Mg3S2Se in P-3m1 (+2% biaxial strain in the (11-20) plane, other dimensions held) was studied in LDA, where its lowest optical phonon at the zone centre (negative if imaginary) equals 102.6 cm⁻¹ and its mean electronic relative permittivity equals 5.907.
trigonal ordered In0.5Ga0.5Sb in P3m1, #156 was studied in PET-MAD-S 1.6 (machine-learned potential), where its lowest optical phonon at the zone centre (negative if imaginary) equals 40.67 cm⁻¹.
Within PBEsol, monoclinic TaAs2 in C2/m, #12 ((010) in-plane biaxial strain of +1.6%) is found to have a lowest optical phonon at the zone centre (negative if imaginary) of 122.2 cm⁻¹.
orthorhombic TiW2TaSi4 in Pmm2, #25 was studied in SevenNet-l3i5 (machine-learned potential), where its lowest optical phonon at the zone centre (negative if imaginary) equals 66.34 cm⁻¹.